Computed values

formula & space group & functional & result \\
\hline
Ga$_2$Zn$_2$CaSr & P$\bar{3}$m1 & r2SCAN & ρλ figure of merit along the worst transport axis 23.6 ×10⁻¹⁶ Ω m² \\
Pd$_{12}$Ti$_3$Zr & P4/mmm & r2SCAN & ρλ figure of merit along the worst transport axis 50.0 ×10⁻¹⁶ Ω m² \\
PtNiY$_2$ & Pmn2$_1$ & r2SCAN & ρλ figure of merit along the worst transport axis 23.2 ×10⁻¹⁶ Ω m² \\
Y2Pt2Al3 & C2/m & r2SCAN & ρλ figure of merit along the worst transport axis 24.1 ×10⁻¹⁶ Ω m²; current spin polarization 11 % \\
Rh$_4$Cr$_3$Mo & I4/mmm & r2SCAN & ρλ figure of merit along the worst transport axis 14.9 ×10⁻¹⁶ Ω m² \\
ZnY$_2$As & Amm2 & r2SCAN & ρλ figure of merit along the worst transport axis 67.5 ×10⁻¹⁶ Ω m² \\
TbNi₂Ge₂ & I4/mmm, #139 & r2SCAN & ρλ figure of merit along the worst transport axis 12.5 ×10⁻¹⁶ Ω m² \\
SrIn2Sn3 & C2/c & r2SCAN & ρλ figure of merit along the worst transport axis 23.5 ×10⁻¹⁶ Ω m² \\
La4SiSe2S & P2/m & r²SCAN+rVV10 & ρλ figure of merit along the worst transport axis 24.6 ×10⁻¹⁶ Ω m² \\
Ru$_2$NiB$_2$ & P4/mbm & r2SCAN & ρλ figure of merit along the worst transport axis 11.7 ×10⁻¹⁶ Ω m² \\
Ba2PdZrSe5 & Cmc21 & r²SCAN+rVV10 & ρλ figure of merit along the worst transport axis 481 ×10⁻¹⁶ Ω m² \\
Al$_2$RhLa$_6$ & P$\bar{6}$2m & r2SCAN & ρλ figure of merit along the worst transport axis 49.9 ×10⁻¹⁶ Ω m² \\
YZrAg4 & P4/mmm & r2SCAN & ρλ figure of merit along the worst transport axis 68.9 ×10⁻¹⁶ Ω m² \\
Ti$_2$ScBa$_3$O$_8$ & P$\bar{3}$m1 & r²SCAN+U & ρλ figure of merit along the worst transport axis 168 ×10⁻¹⁶ Ω m²; current spin polarization 100 % \\
AlCuPd$_2$Mg$_2$Y$_3$ & Amm2 & r2SCAN & ρλ figure of merit along the worst transport axis 29.8 ×10⁻¹⁶ Ω m² \\
Ti2Rh3Ir3 & Pmmm & r2SCAN & ρλ figure of merit along the worst transport axis 10.1 ×10⁻¹⁶ Ω m² \\
SnAgMgSc & Pmmm & r2SCAN & ρλ figure of merit along the worst transport axis 15.5 ×10⁻¹⁶ Ω m² \\
MoNb$_3$Ta & P$\bar{1}$ & r2SCAN & ρλ figure of merit along the worst transport axis 8.47 ×10⁻¹⁶ Ω m² \\
AuPt$_8$La$_3$ & R3m & r2SCAN & ρλ figure of merit along the worst transport axis 20.1 ×10⁻¹⁶ Ω m² \\
Ru$_6$MoSc$_5$ & Immm & r2SCAN & ρλ figure of merit along the worst transport axis 13.5 ×10⁻¹⁶ Ω m² \\
Tl2EuCl8 & P2/c & r²SCAN+rVV10 & ρλ figure of merit along the worst transport axis 281 ×10⁻¹⁶ Ω m² \\
Pd4Cu3Sn & P4/mmm & r2SCAN & ρλ figure of merit along the worst transport axis 14.8 ×10⁻¹⁶ Ω m² \\
AlGaSc$_2$ & P4/mmm & r2SCAN & ρλ figure of merit along the worst transport axis 19.8 ×10⁻¹⁶ Ω m² \\
Al$_3$ZnSr & I$\bar{4}$m2 & r2SCAN & ρλ figure of merit along the worst transport axis 40.3 ×10⁻¹⁶ Ω m² \\